| compound | symmetry | system | functional | remark | result |
|---|---|---|---|---|---|
| alpha-quartz SiO2 | P3_221 | Sn_Si, charge 0, atom: Si with 4 O at 1.61 to 1.62 Å, 3.2 Å from the defect | HSE06 ΔSCF on r²SCAN geometries | such values missed their lab check; the frozen core may make Si's shifts 10 to 20% too large | ΔEB(Si 2p) relative to the perfect crystal -0.24 eV |
| amorphous InGaZnO4 with a surface OH concentration of 6.9 per nm² | - | reaction O-H* + O-SiH2(NHtBu)* → (O)2SiH2* + tBuNH2 (later ligand exchange; following O-H* + SiH2(NHtBu)2 → O-SiH2(NHtBu)* + tBuNH2; the grafted Si is bonded to one O of the surface), cell cross-section 1.16 nm² parallel to the surface | r²SCAN+rVV10 | may be largely strain; one patch of a glass that a learned potential made; other bonds change too | Si-O bond length of the newly formed bond in the product 1.68 Å |
| gas-phase reaction SiCl(NMe2)3 → SiCl(NMe2)2 + NMe2 | - | - | ωB97M-V//PBE0-D3(BJ) | not checked against measurements | bond dissociation enthalpy, ΔH_298 418.4 kJ/mol; G(products) − G(reactants) at 298 K and 1 bar 360 kJ/mol; G(products) − G(reactants) at 500 K and 1 bar 319 kJ/mol; G(products) − G(reactants) at 700 K and 1 bar 279 kJ/mol |
| clean (0001) surface of ruthenium | - | (2,4-dimethylpentadienyl)(ethylcyclopentadienyl)ruthenium adsorbed on a full inhibitor layer of 3-hexyne (bound by hexyne → C6H9* + ½ H2; 3.2 per nm²), less one molecule per cell,, lateral cell area 1.57 nm², under 10 Pa of gas | transition-state theory on rev-vdW-DF2//r²SCAN+rVV10 | not checked against measurements; with estimated vibrations | log10 of the fractional coverage of physisorbed or chemisorbed intact molecules in equilibrium with the gas at 250 °C, not counting reactions -10.7 |
| reaction IrCp(CO)2* → Ir(cyclo[CCHCHCHCH])(CO)2* + H* on Ir(211) | - | - | harmonic transition-state theory on RPBE//rev-vdW-DF2 | it probably has a faster way to split | lg(k_rev/s⁻¹) at 300 °C, site-normalised, unit coverages 0.9; log10 of the reaction probability per gas-surface collision at 300 °C 0.0 |
| single WS2 layer in the AcA position atop an AbA CaC-stacked MoS2 homobilayer | - | bottom-up stacking notation, uppercase anions, strained into a commensurate 1×1 cell | optB86b-vdW | not checked against measurements | vdW gap d_vdW between layers 1 and 2 from the bottom (atomic plane to atomic plane) 3.037 Å; vdW gap d_vdW between layers 2 and 3 from the bottom (atomic plane to atomic plane) 3.068 Å |
| amorphous oxide with a metal composition of In:Ga:Zn = 4:2:3 | - | O atom (bonded to 1 In and 2 Ga; 2.58 Å from the defect) at interstitial H (charge -1; as H on metal; nearest metals In at 1.9 Å, Ga at 2.0 Å, Ga at 2.1 Å, Ga at 2.8 Å and Zn at 3.4 Å) | r2SCAN meta-GGA | such values missed their lab check; a learned potential made the glass; usually not the lowest form at this charge | ¹⁷O NMR quadrupolar coupling parameter C_Q 4.77 MHz; asymmetry parameter η of the electric field gradient tensor 0.46 |
| clean molybdenum (110) surface | - | reaction H2O → OH* + H* (dissociative adsorption), cell cross-section 1.12 nm² parallel to the surface | r²SCAN+rVV10 | - | zero-point correction to Ea from the adsorbed state -0.19 eV; change in the transition-state energy on including ZPE, versus separated reactants -0.11 eV; zero-point energy correction to the adsorption energy before reaction 0.08 eV; change in zero-point energy from the separated reactants to the product -0.04 eV |
| parallel bilayer of H-MoTe2 midway between AbA BcB and AbA CaC stacking | - | under 1 GPa of vertical compressive stress, atomic planes lettered upward, capitals mark anions | DFT-LDA | not checked against measurements | H − H(AbA BcB) 37.77 meV per unit cell; interlayer gap Δz between the interfacial atomic planes 3.367 Å |
| Pt(111) + 3.7 I/nm² (adsorbed on the bare surface) | - | removal of one surface atom as Pt(g), simulation cell with a 0.80 nm² cross-section parallel to the surface | rev-vdW-DF2//r²SCAN+rVV10 | not checked against measurements; an upper bound | E_removal (easiest site found, any ligands from the surface) 6.55 eV |
| Cu3Al | Pmmn | with the a axis shorter than b | PBEsol + Boltzmann transport | the same calculation in r2SCAN missed its lab check | phonon-limited electrical resistivity along a at 373 K 4.50 uOhm cm; ρph along the b axis at 373 K 6.70 uOhm cm; phonon-limited electrical resistivity along c at 373 K 6.68 uOhm cm; average electrical resistivity over crystal directions at 373 K, phonon scattering only 5.75 uOhm cm |
| Mo substituting for Se in free-standing monolayer 2H-WSe2 | - | - | dielectric-dependent range-separated hybrid r²SCAN | - | q at EF = E_VBM + Eg/2 0.00 e; highest accessible stable charge state q 1 e; most negative thermodynamically stable charge -1 e |